First-principles data

weberite-type TaLa3O7(101) surface / r2SCAN / E_vac − E_CBM (semilocal DFT) 2.05 eV / ionisation energy I at the semilocal level 6.04 eV